First-principles data

We ran PBEsol on Fe2Pd8Al (C2/m) and found that its density of states within about 0.4 eV of the Fermi level is 0.744 states/eV per atom, its spin polarisation near the Fermi level is -41.02 %, its shear modulus (Hill average) is 63.56 GPa, its Young's modulus (Hill average) is 171.7 GPa, its largest spin moment on one atom is 3.193 μB and its Poisson's ratio (Hill average) is 0.350. When Ag substituting for Cu (next to 3 Co and 9 Cu) in CoNi4Cu3 (P3m1) (8.33% Ag) is calculated with PBEsol, the density of states within about 0.4 eV of the Fermi level is 1.112 states/eV per atom, the spin polarisation near the Fermi level is -57.93 % and the largest spin moment on one atom is 1.687 μB. We ran r2SCAN on a Ca atom occupying an Ir lattice site (site 1 of 2) in tetragonal FeIr3 (#123) (1 out of 24) and found that its density of states within about 0.4 eV of the Fermi level is 0.902 states/eV per atom, its net spin moment of the cell is 0.000 μB and its largest spin moment on one atom is 3.252 μB. We ran HISS on orthorhombic Mn6Co5Pt (#71) and found that its density of states within about 0.4 eV of the Fermi level is 0.442 states/eV per atom, its spin polarisation near the Fermi level is -56.44 % and its largest spin moment on one atom is 3.918 μB. When a neutral vacant Pt site (next to 3 Mo and 9 Pt) in hexagonal MoPt5 (#189) (supercell of 36 atoms) is calculated with HSE06, the density of states within about 0.4 eV of the Fermi level is 0.780 states/eV per atom. When triclinic SrPt2In2 (#2) is calculated with optB88-vdW, the density of states within about 0.4 eV of the Fermi level is 0.482 states/eV per atom. When Zr substituting for Sc in ScTi2InC (P2/m) (1 in 6) is calculated with r2SCAN, the density of states within about 0.4 eV of the Fermi level is 0.663 states/eV per atom. We ran HSE06 on cubic ReO3 (Pm-3m) and found that its density of states within about 0.4 eV of the Fermi level is 0.206 states/eV per atom. When orthorhombic Mg2CdY3Cu3 (#38) is calculated with OFR2, the density of states within about 0.4 eV of the Fermi level is 0.779 states/eV per atom and the energy of mixing from MgYCu and CdYCu in the P-62m structure is -5.292 meV/atom. When a neutral vacant Hf site in cubic HfFePtAl (#216) (supercell of 32 atoms) is calculated with rVV10, the density of states within about 0.4 eV of the Fermi level is 0.547 states/eV per atom, the spin polarisation near the Fermi level is 6.20 %, the net spin moment of the cell is 12.08 μB and the largest spin moment on one atom is 2.298 μB. We ran r2SCAN+rVV10 on I substituting for S (next to 3 Nb) in NbMoS2Se2 (Imm2) (12.5% I) and found that its density of states within about 0.4 eV of the Fermi level is 0.275 states/eV per atom. When a Cd atom occupying a Ga lattice site in hexagonal Sc2RhGa3 (#194) (1 out of 18) is calculated with r2SCAN (remark: doubtful: the average over energy may be far from the value at the Fermi level itself, and can even change the other way), the density of states within about 0.4 eV of the Fermi level is 0.498 states/eV per atom. When tetragonal Ca2Ir2GaSi (#99) is calculated with r2SCAN+SOC, the density of states within about 0.4 eV of the Fermi level is 0.398 states/eV per atom. When an In atom occupying a Ge lattice site in tetragonal Mn2CoGe (#123) (1 out of 8) is calculated with r2SCAN, the density of states within about 0.4 eV of the Fermi level is 0.609 states/eV per atom, the spin polarisation near the Fermi level is -34.87 %, the net spin moment of the cell is 57.86 μB and the largest spin moment on one atom is 3.007 μB. When monoclinic ZrTaSn2S8 (#10) is calculated with optB88-vdW, the density of states within about 0.4 eV of the Fermi level is 0.253 states/eV per atom. We ran WC on trigonal SnSi3 (#156) and found that its density of states within about 0.4 eV of the Fermi level is 0.103 states/eV per atom. We ran r2SCAN on orthorhombic Ir3PtB8 (#42) and found that its density of states within about 0.4 eV of the Fermi level is 0.284 states/eV per atom and its energy of mixing from IrB2 and PtB2 in the Pmmn structure is 8.521 meV/atom. We ran HSE12s on a neutral O interstitial in Sr2Au2Al (Fdd2) (30-atom cell) and found that its density of states within about 0.4 eV of the Fermi level is 0.439 states/eV per atom. When a W atom occupying an Al lattice site in CsCl-type ruthenium aluminide (1 out of 16) is calculated with PBEsol, the density of states within about 0.4 eV of the Fermi level is 0.700 states/eV per atom. When trigonal TiMoSiC3 (#156) is calculated with r2SCAN-L, the density of states within about 0.4 eV of the Fermi level is 0.248 states/eV per atom. We ran PBEsol on a neutral vacant Cu site (7-fold site) in trigonal MgCuAs (#156) (supercell of 54 atoms) (remark: doubtful: the average over energy may be far from the value at the Fermi level itself, and can even change the other way) and found that its density of states within about 0.4 eV of the Fermi level is 0.097 states/eV per atom. We ran rev-vdW-DF2 on rhombohedral Ca2RhAl3 (#166) and found that its density of states within about 0.4 eV of the Fermi level is 0.514 states/eV per atom. When a neutral Pd interstitial in tetragonal Ca2Pd4AlGe3 (#115) (supercell of 30 atoms) is calculated with HSE06, the density of states within about 0.4 eV of the Fermi level is 0.378 states/eV per atom. We ran r2SCAN on a neutral vacant N site in tetragonal Hf4TiCN4 (#87) (supercell of 30 atoms) and found that its density of states within about 0.4 eV of the Fermi level is 0.330 states/eV per atom. When an In atom occupying a Pt lattice site in L10 CoPt (with 12.5% indium) is calculated with PBEsol, the density of states within about 0.4 eV of the Fermi level is 1.181 states/eV per atom, the spin polarisation near the Fermi level is -60.08 %, the net spin moment of the cell is 16.3 μB and the largest spin moment on one atom is 1.760 μB. When a neutral Ag vacancy in AgSn2InTe4 (P2/m) (32-atom cell) is calculated with HISS, the density of states within about 0.4 eV of the Fermi level is 0.309 states/eV per atom. When Pt substituting for Pd (site 1 of 2) in D022 NbPd3 (I4/mmm) (1 in 27) is calculated with PBEsol, the density of states within about 0.4 eV of the Fermi level is 0.502 states/eV per atom. When a neutral Hf vacancy in HfZrTaSi6 (P2) (36-atom cell) is calculated with LDA, the density of states within about 0.4 eV of the Fermi level is 0.346 states/eV per atom. We ran r2SCAN+SOC on a Pb atom occupying a Si lattice site (9-fold site) in trigonal diplatinum silicide (Pt2Si) (#157) (1 out of 9) and found that its density of states within about 0.4 eV of the Fermi level is 0.192 states/eV per atom. When Al substituting for Zn in Mg3Y3AgCuZn (P3) (1 in 6) is calculated with r2SCAN, the density of states within about 0.4 eV of the Fermi level is 0.769 states/eV per atom. When a neutral vacant Mo site in orthorhombic VMo2NbO8 (#65) (supercell of 24 atoms) is calculated with HSE06 (remark: not the ground state), the density of states within about 0.4 eV of the Fermi level is 0.105 states/eV per atom, the spin polarisation near the Fermi level is 50.17 %, the net spin moment of the cell is 4 μB and the largest spin moment on one atom is 1.553 μB. When Mo4Cr (I4/m) is calculated with r2SCAN+SOC, the density of states within about 0.4 eV of the Fermi level is 0.651 states/eV per atom.